- sodium silver chloride (Na2AgCl3) [I4/mmm], neutral O at an interstitial site, 30-atom cell: r2SCAN+D4 theoretical max. energy gap near E_F 2.618 eV, theoretical energy of the lowest unoccupied state relative to the highest occupied state 2.618 eV